Computed values

Calculations on Cu2TiV3(PO4)6 in P1 with r2SCAN+U yield an electrons per atom (filled shells, P 3p) of 1.0, a band centre from the Fermi level (filled shells, P 3p) of -7.14 eV, an electrons per atom (filled shells, O 2p) of 5.0 and a band centre from the Fermi level (filled shells, O 2p) of -4.92 eV.